Simulation summary

Task: estimate the rev-vdW-DF2 result for cyclo[CH2CH2CH2CH2CH2]* on Co(0001).
Answer: ΔZPE of adsorption -0.05 eV, sum of net atomic Bader charges over the adsorbate -0.04 e, adsorbate-induced work function change, one adsorbate per 0.85 nm² -0.61 eV and upper end of the adsorbate's harmonic vibrational spectrum 2992 1/cm

Q: What does rev-vdW-DF2 give for Al(CH3)2I on Mo(111) (remark: some starts fell apart, so it may be short-lived)?
A: The ΔZPE of adsorption is -0.02 eV, the sum of net atomic Bader charges over the adsorbate is -0.31 e, the adsorbate-induced work function change, one adsorbate per 1.2 nm² is -0.18 eV and the upper end of the adsorbate's harmonic vibrational spectrum is 2978 1/cm.

Q: What does r²SCAN+rVV10//rev-vdW-DF2 give for CH3CNCH3 on Al/Ir-terminated IrAl(110) (remark: the same calculation in rev-vdW-DF2 missed its lab check)?
A: The ΔE_f (vs. CH4(g), NH3(g), H2(g)) is 2.26 eV.

Task: estimate the transition-state theory on optB88-vdW//r²SCAN+rVV10 result for isopropoxodimethylaluminium adsorbed on a full inhibitor layer of acetic acid (bound by AcOH → C2H3O2* + ½ H2; 7.4 per nm²), less one molecule per cell, on bare W(110) surface (1.48 nm² supercell, gas pressure 10 Pa) (remark: not checked against measurements; a better pose may have been missed; the adsorbed precursor has a lower state, perhaps behind a barrier; with estimated vibrations).
Answer: lg θ_eq for molecular adsorption at 250 °C, with no reactions considered -8.9

Task: estimate the r²SCAN+rVV10 result for the removal of one surface atom as CuCl2(g) on Cl-adsorbed Cu(111) (θ = 13.7 Cl/nm², initially adsorbate-free surface) (surface unit cell of 0.66 nm²) (remark: not checked against measurements; a rebuilt layer, which a real surface needn't reach; an upper bound).
Answer: energy of removal at the most favourable site found, using surface ligands where any are needed 1.63 eV

Q: What does transition-state theory on rev-vdW-DF2//r²SCAN+rVV10 give for the reaction HfCpCl3 → Hf(C5H5)Cl2* + Cl* (HfCpCl3 = trichloro(cyclopentadienyl)hafnium) at a full inhibitor layer of (dimethylamino)trimethylsilane (bound by SiMe3(NMe2) → SiC5H14N* + ½ H2; 1.9 per nm²), less one molecule per cell, on bare Ru(0001) (1.57 nm² cell, gas at 10 Pa) (remark: not checked against measurements; an unconfirmed saddle; the product can fall back, so it assumes a further step that takes 1 s; with estimated vibrations)?
A: The log₁₀ of the net reaction rate per surface site (s⁻¹) at 150 °C, side reactions ignored is 0.2, the log₁₀ of the net reaction rate per surface site (s⁻¹) at 250 °C, side reactions ignored is 0.3 and the log₁₀ of the net reaction rate per surface site (s⁻¹) at 350 °C, side reactions ignored is 0.3.

Task: estimate the r²SCAN with HSE06 band edges result for interstitial Fe in β-Ga2O3 (C2/m) (remark: a lower state may be missing; less sure for a partly filled d or f shell; the host's gap may be too narrow).
Answer: (2+/+) level relative to the valence band maximum 3.11 eV and (2+/+) level's depth below the conduction band minimum 1.08 eV

Q: What does r2SCAN meta-GGA give for HfO2:(Ba,Mo) in the polar Pca2₁ phase, on 6.25% and 6.25% of cation sites respectively (stress-free, Hf28Ba2Mo2O64 SQS supercell, one configuration) (remark: not checked against measurements)?
A: The lattice constant a is 5.332 Å, the b is 5.093 Å and the cell length c is 5.123 Å.

Q: What does r²SCAN+rVV10 give for Ta_6 cluster supported on a WSe2 monolayer (lowest-energy structure found, unreacted with the surface) (remark: this method missed its lab check; rests on an intact structure that is metastable against reacting with the surface; the program warned about an electronic state)?
A: The detachment energy of one atom to an isolated adatom is 4.97 eV.

Task: estimate the r²SCAN ΔSCF on r²SCAN+rVV10 geometries result for an O atom (in C4H10O3P; bonded to P; accepting an H bond from O) of reacted BuPO3H2 (split into C4H10O3P (on Si) and H (on O)) on dehydrated a-SiO2 (strained, exposed Si sites, 1.4 free OH nm⁻²) (areal coverage of 0.69 per square nanometer) (remark: not checked against measurements; one small patch, and a learned potential made the glass; the surface is metastable, as it has a lower form; other products may be lower).
Answer: core-level O 1s binding-energy shift (relative to O bonded to P in gaseous BuPO3H2) 0.42 eV, initial-state part of the O 1s shift (relative to O bonded to P in gaseous BuPO3H2) 1.19 eV and final-state (screening) part of the O 1s shift (relative to O bonded to P in gaseous BuPO3H2) -0.77 eV

Q: What does ωB97M-V/C-PCM//B3LYP-D4 give for H3PO4 attack on a GeCl3-OGeH3 cluster representing GeO2 with Ge–O bond rupture in aqueous medium (3 additional explicit water molecules, 1 M etchant, associative mechanism) (remark: this method missed its lab check; the change with temperature is unreliable)?
A: The log₁₀(k_TST/s⁻¹) per bond (80 °C, [etchant] = 1 M) is 2.7 and the log₁₀(k_TST/s⁻¹) per bond (160 °C, [etchant] = 1 M) is 2.5.

Q: What does a collision-limit estimate on PBE0-D3(BJ) give for the gas-phase reaction SbCl2(OMe) → SbCl2 + OMe (remark: not checked against measurements)?
A: The log₁₀ of the upper-bound high-pressure-limit rate coefficient in s⁻¹ at 200 °C is -12.9, the log₁₀ of the upper-bound high-pressure-limit rate coefficient in s⁻¹ at 300 °C is -7.4 and the log₁₀ of the upper-bound high-pressure-limit rate coefficient in s⁻¹ at 400 °C is -3.5.